{"formula": "HoRh3C", "sg": "Pm-3m", "xc": "r2SCAN meta-GGA", "reflectance (450 nm) [%]": 52, "reflectance (550 nm) [%]": 55, "reflectance (633 nm) [%]": 49, "reflectance (650 nm) [%]": 49}
{"formula": "B₄FeW", "sg": "P-6m2, hexagonal", "xc": "r2SCAN meta-GGA", "reflectance (450 nm) [%]": 47, "reflectance (550 nm) [%]": 47, "reflectance (633 nm) [%]": 50, "reflectance (650 nm) [%]": 50}